Q: What does HISS give for O vacancy with 2 added H atoms near the amorphous Al2O3/amorphous SiO2 interface (5.2 Å from interface 1 on the amorphous Al2O3 side) (remark: one site in one model; one charge is only metastable; the passivant doesn't stay bonded at the defect; includes a wider rearrangement of the stack; the same calculation in HSE06 missed its lab check)?
A: The +2/+1 CTL referenced to the VBM of amorphous Al2O3 is 7.51 eV.